Calculated properties

## wurtzite AlN with Li on 8.33% of the cation sites and Si on 16.7% of the cation sites, stress-free, one quasi-random Al36Si8Li4N48 cell, uniform polarization reversal through the layered hexagonal structure
HSE06 on r2SCAN+rVV10 geometries results
calculated bandgap energy (at the transition state): 3.8 eV

## polar orthorhombic Hf$_{0.5}$Zr$_{0.5}$O$_2$ with Ti substituting for 12.5% of the cations, (111) epitaxial film, +2% biaxial strain, alloy modeled by one Hf$_{14}$Zr$_{14}$Ti$_4$O$_{64}$ SQS, polarization reversal of 32 formula units along the lowest path found without constraints
HSE06 on r2SCAN+rVV10 geometries results
calculated bandgap energy (at the transition state): 4.9 eV

## perovskite cell of 8 BaZrO$_3$ units with co-substitution of 1 Zr by Al and 1 O by F, lowest-energy config. found, stress σ = 0, s.g. P4
HSE06 on r2SCAN+rVV10 geometries results
remark: not checked against measurements; its symmetry isn't settled
calculated bandgap energy: 4.6 eV

## Pca2₁ Hf$_{0.5}$Zr$_{0.5}$O$_2$ with Sr on 3.12% and W on 3.12% of the cation sites, stress-free cell, one SQS of composition Hf$_{15}$Zr$_{15}$SrWO$_{64}$, uniform +P to -P reversal, polar ↔ spacer layers
HSE06 on r2SCAN+rVV10 geometries results
calculated bandgap energy (at the transition state): 4.2 eV

## ZrO$_2$ + 12.5 at.% Gd (cation basis), orthorhombic Pbca, antipolar, with 3.12% of O sites empty to balance the dopant charge, Zr$_{28}$Gd$_4$O$_{62}$ SQS supercell, one configuration, matched to the polar phase's (111) plane at +2% biaxial strain, own lowest-energy orientation
r2SCAN results
remark: not checked against measurements; 4f levels left out
calculated bandgap energy (counting any defect levels): 4.2 eV

## single quintuple layer of In$_2$SSe$_2$ in the α-In$_2$Se$_3$ type with Se-In-S-In-Se atomic sheets from the bottom, polar start, lower cation fourfold and upper cation sixfold coordinated, relaxed
HSE06 on r2SCAN+rVV10 geometries results
remark: not checked against measurements
calculated bandgap energy: 1.6 eV

## monoclinic P21/c ZrO$_2$ with 6.25% cation-site Nd doping and 1.56% of O sites vacant for charge compensation, Zr$_{30}$Nd$_2$O$_{63}$ SQS supercell, one configuration, matched to the polar phase's (001) plane at -2% biaxial strain, own lowest-energy orientation
r2SCAN+rVV10 results
remark: not checked against measurements; 4f levels left out
calculated bandgap energy (counting any defect levels): 4.0 eV

## polar orthorhombic (Pca21) ZrO2 with Al on 6.25% of the cation sites and H on 3.12% of the anion sites, stress-free, one quasi-random Zr30Al2O62H2 cell, uniform polarization reversal with the polar and spacer layers swapping roles
HSE06 on r2SCAN+rVV10 geometries results
calculated bandgap energy (at the transition state): 5.5 eV

## antipolar orthorhombic (Pbca) ZrO2 with Ho on 6.25% of the cation sites and compensating vacancies on 1.56% of the O sites, stress-free, one quasi-random Zr30Ho2O63 cell
HSE06 on r2SCAN+rVV10 geometries results
remark: not checked against measurements; 4f levels left out
calculated bandgap energy (counting any defect levels): 4.9 eV

## yttrium-substituted HfO$_2$ in the ferroelectric o-phase (Pca21) with a cation doping level of 6.25%, a compensating vacancy concentration of 1.56% of O sites and sequential dopant filling of adjacent (001) cation layers, Hf$_{30}$Y$_2$O$_{63}$ cell relaxed to zero stress, P reversal in 32 f.u., lowest-energy path obtained with no constraints imposed
HSE06 on r2SCAN+rVV10 geometries results
calculated bandgap energy (at the transition state): 5.5 eV

## Hf$_{0.25}$Zr$_{0.75}$O$_2$ (polar orthorhombic Pca2₁) doped with Ca on 3.12% of the cation sublattice and charge-balanced by vacancies on 1.56% of O sites, cell relaxed to zero stress, single Zr$_{24}$Hf$_7$CaO$_{63}$ SQS, all units switched together via the tetragonal structure
HSE06 on r2SCAN+rVV10 geometries results
calculated bandgap energy (at the transition state): 5.4 eV

## Hf$_{0.5}$Zr$_{0.5}$O$_2$ + 12.5 at.% Al (cation basis), orthorhombic Pbca, antipolar, with 3.12% of O sites empty to balance the dopant charge, Hf$_{14}$Zr$_{14}$Al$_4$O$_{62}$ SQS supercell, one configuration, matched to the polar phase's (111) plane at 0% biaxial strain, own lowest-energy orientation
PBEsol results
remark: not checked against measurements
calculated bandgap energy (counting any defect levels): 3.8 eV

## perovskite cell of 8 CaTiO$_3$ units with co-substitution of 1 Ca by Ba and 1 Ti by Zr, one quasirandom arrangement, vanishing stress tensor, sp. gr. P1
DD-PBE0 on r2SCAN+rVV10 geometries results
remark: not checked against measurements
calculated bandgap energy: 4.1 eV

## Al$_{0.75}$Sc$_{0.25}$N in the zinc blende structure with hafnium occupying 2.08% of the cation sites and carbon 2.08% of the anion sites, fully relaxed, single Al$_{35}$Sc$_{12}$HfCN$_{47}$ SQS
r2SCAN+rVV10 results
remark: the same calculation in HSE06 missed its lab check
calculated bandgap energy (counting any defect levels): 2.6 eV

## bilayer of WSiGeN4 (N-Si-N-W-N-Ge-N from the bottom) in AbBcBbA BcCaCcB stacking, atomic planes listed from the bottom, A/B/C for anions and a/b/c for cations
optB86b-vdW results
remark: not checked against measurements
calculated bandgap energy: 1.3 eV

## ZrO$_2$ (polar orthorhombic Pca2₁) doped with In on 6.25% of the cation sublattice and charge-balanced by vacancies on 1.56% of O sites, Zr$_{30}$In$_2$O$_{63}$ SQS supercell, one configuration, matched to the polar phase's (111) plane at -2% biaxial strain, own lowest-energy orientation
r2SCAN+rVV10 results
remark: not checked against measurements
calculated bandgap energy (counting any defect levels): 3.8 eV

## ZnO:Ti with compensating cation vacancies, layered hexagonal with the layers fixed flat, cation-site fractions 4.17% Ti and 4.17% vacant, fully relaxed, single Zn$_{44}$Ti$_2$O$_{48}$ SQS
HSE06 on r2SCAN+rVV10 geometries results
remark: this method missed its lab check
calculated bandgap energy (counting any defect levels): 2.9 eV

## tetragonal HfO$_2$ in P42/nmc with Sr at 3.12% of the cation sites, compensating O vacancies at 1.56% and non-compensating O vacancies at 1.56% of the O sites, fully relaxed, single Hf$_{31}$SrO$_{62}$ SQS
HSE06 on r2SCAN+rVV10 geometries results
remark: not checked against measurements; the tetragonal cell is distorted, and is tetragonal only on average
calculated bandgap energy (counting any defect levels): 2.6 eV

## ZrO$_2$ (polar orthorhombic Pca2₁) doped with Al on 12.5% of the cation sublattice and charge-balanced by vacancies on 3.12% of O sites, (111) film, in-plane biaxial strain +2%, a single quasi-random Zr$_{28}$Al$_4$O$_{62}$ configuration
PBEsol results
remark: not checked against measurements; the polar phase is strongly distorted
calculated bandgap energy (counting any defect levels): 3.8 eV

## layered Ruddlesden-Popper perovskite Ba$_4$Zr$_3$O$_{10}$, (001) orientation, film under +2% biaxial strain, in Cmca (now Cmce)
PBEsol results
remark: not checked against measurements; its symmetry isn't settled
calculated bandgap energy: 3.0 eV

## wurtzite ZnO with S on 8.33% of the anion sites, stress-free, Zn48O44S4 cell, uniform polarization reversal through the layered hexagonal structure
HSE06 on r2SCAN+rVV10 geometries results
calculated bandgap energy (at the transition state): 2.5 eV

## Pca2₁ Hf$_{0.5}$Zr$_{0.5}$O$_2$ with La on 6.25% and Ta on 6.25% of the cation sites, (001) film, -2% biaxial strain, Hf$_{14}$Zr$_{14}$La$_2$Ta$_2$O$_{64}$ SQS cell, homogeneous polarization switching via the tetragonal phase
HSE06 on r2SCAN+rVV10 geometries results
calculated bandgap energy (at the transition state): 5.4 eV

## Hf$_{0.5}$Zr$_{0.5}$O$_2$, tetragonal, S.G. P42/nmc, cation sites 6.25% Ge and 6.25% Ti, fully relaxed, single Hf$_{14}$Zr$_{14}$Ge$_2$Ti$_2$O$_{64}$ SQS
r2SCAN+rVV10 results
remark: not checked against measurements
calculated bandgap energy (counting any defect levels): 3.3 eV

## polar orthorhombic (Pca21) ZrO2 with Sr on 6.25% of the cation sites and W on 6.25% of the cation sites, stress-free, one quasi-random Zr28Sr2W2O64 cell, uniform polarization reversal with oxygen crossing the cation planes, through Pbcm
HSE06 on r2SCAN+rVV10 geometries results
calculated bandgap energy (at the transition state): 3.9 eV